DFT results

[r²SCAN] low-density a-InGaZnO4 (ρ = 5.53 g/cm³), O atom (bonded to 1 In and 2 Ga; 2.45 Å from the defect) at an O vacancy (charge 0; the missing O was bonded to 2 Ga and 3 Zn; nearest metals Zn at 1.7 Å, Ga at 1.7 Å, Ga at 2.3 Å, Zn at 2.4 Å and Zn at 2.5 Å) (remark: such values missed their lab check; a learned potential made the glass): ¹⁷O quadrupolar coupling constant C_Q = 5.14 MHz, EFG asymmetry parameter η = 0.32